Simulation summary

With HSE06 on r²SCAN geometries, we obtain for a Zn atom (bonded to 4 O; 2.64 Å from the defect) at interstitial H (charge -1; as a hydroxyl; nearest metals Zn at 2.6 Å, Zn at 2.7 Å, In at 2.7 Å, In at 2.9 Å and Zn at 3.4 Å) in amorphous-phase InGaZnO4 (remark: such values missed their lab check; a learned potential made the glass; it may ionize in a larger cell; metals trap two of the electrons, and in HSE06 such forms are almost never as stable as charge +1) a ⁶⁷Zn C_Q of -20.3 MHz.